According to r2SCAN with half a core hole, an O atom (neighbours Ga at 1.82 Å (which has 4 O), Zn at 1.97 Å (3 O), In at 2.09 Å (5 O); 2.41 Å from the defect) at an O vacancy (charge 0; the missing O was bonded to 1 In, 1 Ga and 1 Zn; nearest metals Zn at 1.7 Å, Ga at 1.7 Å, In at 2.5 Å, Ga at 2.6 Å and In at 2.9 Å) in a-InGaZnO4 (1 eV broadening, energy scale calibrated to ZnO's measured peak) (remark: not checked against measurements; a learned potential made the glass; includes a lasting rearrangement of the glass) has a peak cross-section of the O K-edge absorption (1st of 2 peaks) of 1.43 Mb and a peak cross-section of the O K-edge absorption (2nd of 2 peaks) of 0.49 Mb.
At the PBEsol ΔSCF on r2SCAN+rVV10 geometries level, a C atom (in C6H17HfN2Se; bonded to 3 H and N; one of 2 alike) of the adsorbed product of the step O-Hf(NEtMe)3* + H2Se → O-Hf(NEtMe)2(SeH)* + HNEtMe (earlier: Hf(NEtMe)4 binds at O-H and loses NEtMe as HNEtMe) on α-cristobalite SiO2(101) surface with 4.9 single silanol groups per nm² (coverage 0.61 per nm²) (remark: its lab check passed, but had no case like this; the product may have lower forms) shows a core-level C 1s binding energy (from the vacuum level of the adsorbate-free surface, calibrated to one measured line) of 290.58 eV.